optB88-vdW//rev-vdW-DF2 run on CH3C(C)(O)O adsorbed on Ir(100) (remark: the same calculation in rev-vdW-DF2 missed its lab check) finished: formation energy (against CH4(g), H2O(g) and H2(g)) = 3.49 eV
RPBE//rev-vdW-DF2 run on cyclo-CH2CHCHCHCHCHCHCH adsorption structure on Rh(100) (remark: the same calculation in rev-vdW-DF2 missed its lab check) finished: formation energy (against CH4(g) and H2(g)) = 8.87 eV
HSE06 run on N on O's site near the interface of SiO2 on the polar faces of Al0.25Ga0.75N, 2.5 Å into the amorphous SiO2 from interface 2, the N face, (000-1), of Al0.25Ga0.75N against SiO2, at a site bonded to 2 Si, Fermi level at the VBM of Al0.25Ga0.75N, against N2 molecules and O2 molecules (remark: one site in one model; includes a wider rearrangement of the stack; not checked against measurements) finished: formation energy (charge +3) = 2.29 eV
HSE06 run on Ga-on-Si substitutional defect near the amorphous SiO2/amorphous InGaZnO4 heterointerface, 0.1 Å into the amorphous SiO2 from interface 1, at a site bonded to 4 O, Fermi level at the VBM of amorphous InGaZnO4, against α-Ga and Si (remark: one site in one model; not converged with the cell's size; a hybrid's energy for a metal is a doubtful reference; not checked against measurements) finished: formation energy (charge +1) = 4.88 eV
r2SCAN run on interstitial C near SiO2 on the (0001)/(000-1) faces of 4H-SiC, model 3, 0.6 Å into the amorphous SiO2 from interface 2, the C face, (000-1), of 4H-SiC against SiO2, bonded to 1 C + 1 O at charge +2, bonded to 1 C + 1 H + 1 O + 1 Si at charge -2, Fermi level at the VBM of 4H-SiC, against graphite (remark: one site in one model; includes a wider rearrangement of the stack; not checked against measurements) finished: formation energy (charge +2) = 1.25 eV, formation energy (charge +1) = 1.77 eV, formation energy (charge 0) = 1.84 eV
HISS run on vacant O site near the boundary between non-crystalline Al2O3 and non-crystalline SiO2, 3.2 Å into a-Al2O3 from interface 2, 3 Al neighbors (EF = E_VBM of a-Al2O3, μ set by O2 molecules) (remark: one site in one model; not converged with the cell's size; an unsure charge correction; a lower structure may be missing; not checked against measurements) finished: formation energy (charge +2) = -2.05 eV
rev-vdW-DF2 run on O* on Mo(110) with 6.2 pre-adsorbed I* per nm², 1.12 nm² of surface per periodic cell (remark: this method missed its lab check on clean surfaces) finished: formation energy (against H2O(g) and H2(g)) = -1.41 eV, change in adsorption energy from the clean surface (positive if weaker) = 0.41 eV
r2SCAN run on interstitial In near the interface of amorphous Al2O3 on amorphous InGaZn4O7, 4.6 Å into the amorphous Al2O3 from interface 1, bonded to 5 O at charge +3, bonded to 1 Al + 3 O at charge +1, Fermi level at the VBM of amorphous InGaZn4O7, against tetragonal In (remark: one site in one model; includes a wider rearrangement of the stack; not converged with the cell's size; not checked against measurements) finished: formation energy (charge +3) = -4.07 eV
r2SCAN+rVV10//rev-vdW-DF2 run on Co(CH3N(CH2)CH2CH2N(CH3)CH3) adsorbed on Co/Si-terminated CoSi2(110) (remark: the same calculation in rev-vdW-DF2 missed its lab check) finished: formation energy (against Co(s), CH4(g), NH3(g) and H2(g)) = 4.35 eV
HISS run on interstitial H near the HfO2/Si(001) interface, 0.2 Å into the Si from interface 1, the upper (001) face of Si against HfO2, bonded to 1 O at charge +1, bonded to 2 Hf at charge -1, Fermi level at the VBM of Si, against H2 molecules (remark: one site in one model; its depth differs with its charge; not checked against measurements) finished: formation energy (charge +1) = -1.45 eV, formation energy (charge -1) = 1.89 eV
HSE06 run on oxygen interstitial defect in a-In-Zn-O, In/Zn = 1/3, site where it relaxes to a peroxide ion at charge 0, O bonded to Zn (1.98, 2.00 Å) and its partner O to Zn (1.99 Å), In (2.14 Å), EF at the conduction band bottom, against ½O2 (remark: a learned potential made the glass; not checked against measurements, and a related check on crystals missed; one site in one model; includes a lasting rearrangement of the glass) finished: formation energy (charge -2) = -0.27 eV
HSE06 run on an N vacancy near the interface of SiO2 on Si3N4 (model 2), 4.9 Å into the amorphous Si3N4 from interface 2, at a site bonded to 3 Si, Fermi level at the VBM of amorphous Si3N4, against N2 molecules (remark: one site in one model; not converged with the cell's size; not checked against measurements) finished: formation energy (charge 0) = 3.80 eV, formation energy (charge -2) = 10.01 eV, formation energy (charge -3) = 13.16 eV
rev-vdW-DF2 run on Hf(CH3O)(MeCp) adsorbed on Si-terminated HfSi(210) (axes b < c < a) (remark: this method missed its lab check) finished: formation energy (against Hf(s), CH4(g), H2O(g) and H2(g)) = 3.41 eV
RPBE//rev-vdW-DF2 run on SiH2F adsorbed on Pt(111) (remark: the same calculation in rev-vdW-DF2 missed its lab check) finished: formation energy (against HF(g), SiH4(g) and H2(g)) = -1.81 eV
HISS run on O_i defect in amorphous In-Ga-Zn oxide, cation ratio In:Ga:Zn = 3:1:2, site hosting a peroxo group at defect charge 0, one O neighboring Zn at 1.99 Å and In at 2.29 and 2.36 Å, its partner In at 2.15 and 2.48 Å, Fermi level at the bottom of the conduction band, with respect to 1/2 O2 (remark: a learned potential made the glass; not checked against measurements, and a related check on crystals missed; one site in one model) finished: formation energy (charge 0) = 1.19 eV, formation energy (charge -2) = -1.59 eV
RPBE//rev-vdW-DF2 run on TiF adsorbed on Al-terminated γ-TiAl(110) precovered with 17.5 Al per nm², 1.37 nm² of surface per periodic cell (remark: the same calculation in rev-vdW-DF2 missed its lab check on clean surfaces) finished: formation energy (against Ti(s), HF(g) and H2(g)) = -1.60 eV
HISS run on interstitial O in amorphous In-Zn oxide (In:Zn = 2:1), at a site where it rests at charge 0 as a peroxide ion, with O bonded to In at 2.11 Å, In at 2.23 Å, and O bonded to Zn at 1.97 Å, In at 2.20 Å, Fermi level at the conduction band minimum, against ½O2 (remark: a learned potential made the glass; not checked against measurements, and a related check on crystals missed; a single hole may be bound too weakly; one site in one model; includes a lasting rearrangement of the glass) finished: formation energy (charge -1) = -0.13 eV
HSE06 (relaxed in HSE06) run on Cl_O in amorphous In-Ga-Zn-O (In:Ga:Zn = 3:1:1), oxygen position formerly bound to four indium atoms at 2.10, 2.18, 2.23 and 2.40 Å, Fermi level at the bottom of the conduction band, relative to half a molecule each of Cl2 and O2 (remark: a learned potential made the glass; not checked against measurements; one site in one model; includes a lasting rearrangement of the glass) finished: formation energy (charge +1) = 1.02 eV
HISS run on N vacancy near the interface of SiO2 on polar GaN surfaces, 5.9 Å into the GaN from interface 2, the N face, (000-1), of GaN against SiO2, at a site bonded to 4 Ga, Fermi level at the VBM of GaN, against N2 molecules (remark: one site in one model; not checked against measurements) finished: formation energy (charge +2) = 0.31 eV, formation energy (charge +1) = 1.14 eV, formation energy (charge 0) = 4.60 eV, formation energy (charge -1) = 8.11 eV
r2SCAN run on As vacancy near the interface of Al2O3 on As-terminated In0.5Ga0.5As(001), 6.8 Å into the In0.5Ga0.5As from interface 1, the upper As-terminated (001) face of In0.5Ga0.5As against Al2O3, at a site bonded to 2 Ga + 2 In, Fermi level at the VBM of In0.5Ga0.5As, against grey As (remark: one site in one model; includes a wider rearrangement of the stack; not checked against measurements) finished: formation energy (charge -2) = 4.04 eV
rev-vdW-DF2 run on atomic H adsorbed on Si-terminated IrSi(011) (axes b < a < c) precovered with 5.1 Cl per nm², 1.57 nm² cell (remark: this method missed its lab check on clean surfaces) finished: formation energy (against H2(g)) = -0.55 eV, change in adsorption energy from the clean surface (positive if weaker) = -0.19 eV
r2SCAN+rVV10//rev-vdW-DF2 run on atomic O adsorbed on Ru(10-15) precovered with 1.2 dmpd per nm², 1.69 nm² cell, dmpd: 2,4-dimethylpentadienyl (remark: the same calculation in rev-vdW-DF2 missed its lab check on clean surfaces) finished: formation energy (against H2O(g) and H2(g)) = -0.83 eV
rev-vdW-DF2 run on CH2CHN(CH2)CH2 adspecies on the Al termination of Ni2Al3(10-11) (remark: this method missed its lab check) finished: formation energy (against CH4(g), NH3(g) and H2(g)) = 2.92 eV
DD-PBE0 run on interstitial O in amorphous In-Ga oxide (In:Ga = 1:1), at a site where it rests at charge 0 as a peroxide ion, with O bonded to Ga at 1.91 Å, In at 2.38 Å, and O bonded to In at 2.12 Å, In at 2.13 Å, Fermi level at the conduction band minimum, against ½O2 (remark: a learned potential made the glass; not checked against measurements, and a related check on crystals missed; one site in one model) finished: formation energy (charge 0) = 1.01 eV, formation energy (charge -2) = -1.18 eV